PET-OMAD-S (machine-learned potential) gives ZnAu$_{4}$LaMg$_{2}$ in R$\bar{3}$m, rhombohedral an elastic stiffness constant C$_{44}$ of 15.89 GPa, a Voigt-Reuss-Hill Poisson ratio ν$_{VRH}$ of 0.390, a polycrystalline longitudinal elastic wave velocity v$_{l}$ of 3.111 km s⁻¹, a polycrystalline shear wave velocity of 1.321 km s⁻¹ and a θ$_{D}$ from elastic constants of 164.7 K.